Relaxed structures from a DFT study of these cases:
- Nb in place of one Ti atom in the top plane of the Si/Ti-terminated C54-TiSi2(131) surface; axes a < b < c
- Nb in place of one Ti atom 0.6 Å below the Si/Ti-terminated C54-TiSi2(131) surface; axes a < b < c
- Nb in place of one Ti atom 2.8 Å below the Si/Ti-terminated C54-TiSi2(131) surface; axes a < b < c
- Nb in place of one Ti atom 4.6 Å below the Si/Ti-terminated C54-TiSi2(131) surface; axes a < b < c

They can include metastable forms, forms that only their symmetry keeps from distorting, and reference structures, such as a clean host or a free molecule. Many lattices were held, and may come from another functional. Learned potentials proposed many of the starting structures, and made any amorphous part.

A slab (1 Nb, 40 Si and 19 Ti atoms), relaxed in rev-vdW-DF2 with the first 18 atoms held:
60
Lattice="8.3057 0 0 -4.139 8.8658 0 0 0 23.3" pbc="T T F"
Si -1.577 3.965 5.5
Si 1.216 3.954 5.54
Ti 3.972 3.96 5.52
Ti -2.25 8.393 5.52
Si 0.507 8.398 5.5
Si 3.299 8.387 5.54
Si 0.493 1.588 6.075
Si 3.285 1.577 6.115
Ti 6.042 1.582 6.095
Ti -0.18 6.015 6.095
Si 2.576 6.021 6.075
Si 5.368 6.01 6.115
Ti -0.194 3.316 7.821
Si 2.562 3.321 7.801
Si 5.355 3.31 7.841
Si -0.868 7.743 7.841
Ti 1.889 7.749 7.821
Si 4.646 7.754 7.801
Si 4.608 0.956 8.323
Si -1.615 5.389 8.325
Ti 1.865 0.939 8.366
Si 7.422 0.93 8.384
Si 1.2 5.364 8.385
Ti 3.947 5.373 8.365
Si 1.182 2.662 10.13
Ti 3.951 2.672 10.105
Si 6.705 2.667 10.097
Ti -2.272 7.107 10.107
Si 0.485 7.096 10.098
Si 3.269 7.093 10.134
Si 0.464 0.305 10.667
Si 3.252 0.299 10.679
Ti 6.01 0.291 10.679
Ti -0.215 4.723 10.68
Si 2.544 4.737 10.665
Si 5.337 4.733 10.688
Ti -0.212 2.03 12.44
Si 2.54 2.039 12.381
Si 5.33 2.01 12.441
Si -0.883 6.439 12.449
Si 4.632 6.478 12.392
Ti 1.88 6.459 12.455
Si -1.645 4.074 12.944
Si 0.45 8.503 12.939
Si 1.203 4.058 13.043
Ti 3.922 4.101 12.952
Ti -2.287 8.534 12.979
Si 3.293 8.499 13.048
Ti 3.926 1.383 14.647
Si 6.558 1.444 14.647
Si 1.214 1.395 14.721
Ti -2.284 5.815 14.665
Si 0.353 5.846 14.67
Si 3.34 5.81 14.743
Ti -0.281 3.428 15.232
Si 2.512 3.489 15.24
Nb 1.829 7.861 15.211
Si 5.214 3.518 15.284
Si -0.946 7.923 15.281
Si 4.59 7.906 15.261

A slab (1 Nb, 40 Si and 19 Ti atoms), relaxed in rev-vdW-DF2 with the first 18 atoms held:
60
Lattice="8.3057 0 0 -4.139 8.8658 0 0 0 23.3" pbc="T T F"
Si -1.577 3.965 5.5
Si 1.216 3.954 5.54
Ti 3.972 3.96 5.52
Ti -2.25 8.393 5.52
Si 0.507 8.398 5.5
Si 3.299 8.387 5.54
Si 0.493 1.588 6.075
Si 3.285 1.577 6.115
Ti 6.042 1.582 6.095
Ti -0.18 6.015 6.095
Si 2.576 6.021 6.075
Si 5.368 6.01 6.115
Ti -0.194 3.316 7.821
Si 2.562 3.321 7.801
Si 5.355 3.31 7.841
Si -0.868 7.743 7.841
Ti 1.889 7.749 7.821
Si 4.646 7.754 7.801
Si 4.608 0.955 8.325
Si -1.614 5.39 8.324
Ti 1.866 0.94 8.367
Si 7.422 0.93 8.384
Si 1.199 5.364 8.383
Ti 3.949 5.373 8.365
Si 1.183 2.66 10.134
Ti 3.947 2.673 10.102
Si 6.706 2.666 10.096
Ti -2.273 7.109 10.104
Si 0.484 7.102 10.093
Si 3.262 7.095 10.126
Si 0.463 0.304 10.674
Si 3.255 0.299 10.693
Ti 6.011 0.292 10.691
Ti -0.212 4.728 10.677
Si 2.544 4.735 10.663
Si 5.335 4.733 10.682
Ti -0.21 2.023 12.449
Si 2.539 2.042 12.381
Si -0.873 6.439 12.446
Ti 1.878 6.456 12.432
Si 4.626 6.48 12.387
Si 5.328 2.005 12.456
Si -1.643 4.066 12.898
Si 1.199 4.068 13.039
Ti 3.927 4.106 12.963
Ti -2.293 8.533 12.985
Si 0.445 8.496 12.951
Si 3.28 8.495 13.054
Nb -2.289 5.813 14.642
Si 1.215 1.397 14.732
Ti 3.921 1.381 14.656
Si 6.562 1.436 14.674
Si 3.297 5.825 14.747
Si 0.376 5.861 14.702
Ti -0.288 3.44 15.213
Si 2.513 3.494 15.226
Ti 1.811 7.879 15.233
Si 5.199 3.499 15.322
Si -0.935 7.93 15.289
Si 4.56 7.923 15.252

A slab (1 Nb, 40 Si and 19 Ti atoms), relaxed in rev-vdW-DF2 with the first 18 atoms held:
60
Lattice="8.3057 0 0 -4.139 8.8658 0 0 0 23.3" pbc="T T F"
Si -1.577 3.965 5.5
Si 1.216 3.954 5.54
Ti 3.972 3.96 5.52
Ti -2.25 8.393 5.52
Si 0.507 8.398 5.5
Si 3.299 8.387 5.54
Si 0.493 1.588 6.075
Si 3.285 1.577 6.115
Ti 6.042 1.582 6.095
Ti -0.18 6.015 6.095
Si 2.576 6.021 6.075
Si 5.368 6.01 6.115
Ti -0.194 3.316 7.821
Si 2.562 3.321 7.801
Si 5.355 3.31 7.841
Si -0.868 7.743 7.841
Ti 1.889 7.749 7.821
Si 4.646 7.754 7.801
Si 4.609 0.958 8.321
Si -1.616 5.387 8.323
Ti 1.865 0.94 8.371
Si 7.422 0.932 8.385
Si 1.201 5.362 8.384
Ti 3.948 5.373 8.366
Si 1.177 2.658 10.134
Ti 3.952 2.67 10.104
Si 6.707 2.666 10.095
Ti -2.269 7.105 10.104
Si 0.477 7.103 10.082
Si 3.276 7.097 10.126
Si 2.548 4.726 10.635
Si 0.465 0.3 10.676
Si 3.254 0.3 10.69
Ti 6.009 0.291 10.689
Ti -0.212 4.728 10.686
Si 5.339 4.731 10.687
Ti -0.213 2.025 12.446
Si 2.548 2.045 12.387
Si 4.643 6.476 12.389
Si 5.34 2.011 12.454
Si -0.899 6.437 12.459
Nb 1.874 6.458 12.45
Si 0.411 8.529 12.94
Si -1.636 4.072 12.95
Ti 3.926 4.104 12.97
Ti -2.294 8.54 12.97
Si 1.202 4.035 13.084
Si 3.32 8.508 13.087
Si 1.224 1.398 14.733
Ti 3.933 1.384 14.671
Si 6.567 1.426 14.684
Ti -2.294 5.811 14.658
Si 0.347 5.851 14.708
Si 3.316 5.825 14.767
Ti -0.282 3.428 15.245
Ti 1.804 7.869 15.229
Si 2.524 3.487 15.26
Si 5.243 3.508 15.277
Si -3.692 7.917 15.27
Si -0.974 7.93 15.269

A slab (1 Nb, 40 Si and 19 Ti atoms), relaxed in rev-vdW-DF2 with the first 18 atoms held:
60
Lattice="8.3057 0 0 -4.139 8.8658 0 0 0 23.3" pbc="T T F"
Si -1.577 3.965 5.5
Si 1.216 3.954 5.54
Ti 3.972 3.96 5.52
Ti -2.25 8.393 5.52
Si 0.507 8.398 5.5
Si 3.299 8.387 5.54
Si 0.493 1.588 6.075
Si 3.285 1.577 6.115
Ti 6.042 1.582 6.095
Ti -0.18 6.015 6.095
Si 2.576 6.021 6.075
Si 5.368 6.01 6.115
Ti -0.194 3.316 7.821
Si 2.562 3.321 7.801
Si 5.355 3.31 7.841
Si -0.868 7.743 7.841
Ti 1.889 7.749 7.821
Si 4.646 7.754 7.801
Si 4.607 0.955 8.325
Si -1.616 5.389 8.321
Ti 1.869 0.941 8.368
Si 7.43 0.93 8.372
Si 1.203 5.36 8.381
Ti 3.949 5.371 8.363
Si 1.181 2.66 10.133
Ti 3.951 2.671 10.11
Si 6.709 2.692 10.077
Ti -2.273 7.103 10.106
Si 0.458 7.084 10.081
Si 3.297 7.07 10.143
Si 0.474 0.305 10.672
Si 3.244 0.297 10.7
Nb 6.009 0.292 10.691
Ti -0.211 4.724 10.693
Si 2.541 4.733 10.675
Si 5.336 4.731 10.696
Si 2.548 2.039 12.401
Si 4.629 6.475 12.394
Ti -0.209 2.017 12.458
Si 5.338 2.011 12.507
Si -0.888 6.44 12.454
Ti 1.873 6.454 12.457
Si -1.635 4.07 12.948
Ti 3.925 4.104 12.969
Ti -2.301 8.534 12.974
Si 0.428 8.498 12.964
Si 1.205 4.055 13.059
Si 3.289 8.488 13.064
Si 1.234 1.39 14.745
Ti 3.94 1.373 14.682
Si 6.582 1.414 14.699
Ti -2.286 5.809 14.66
Si 3.322 5.825 14.74
Si 0.35 5.85 14.677
Ti -0.273 3.43 15.237
Si 2.526 3.49 15.249
Ti 1.806 7.857 15.235
Si 5.24 3.507 15.283
Si -3.688 7.913 15.273
Si -0.992 7.937 15.296
